DFT-PBEsol predicts that Mo diffusion along the (21-31) twin boundary in hcp Ru (remark: the same calculation in r2SCAN missed its lab check) has a Q along [$\bar{1}$2$\bar{1}$$\bar{3}$] (formation + migration) of 3.13 eV, an activation energy including any defect formation (in the plane, perpendicular to [-12-1-3]) of 3.53 eV, an activation energy in the easiest direction minus the bulk value of -2.42 eV and a difference between grain-boundary and bulk activation energies plus segregation energy (lowest-barrier direction) of -2.75 eV.